Cs2BeCrS4 [Fddd] | r2SCAN+rVV10 | average Bader charge of Cs: 0.83 e | average Bader charge of Be: 1.67 e | average Bader charge of Cr: 1.36 e | average Bader charge of S: -1.17 e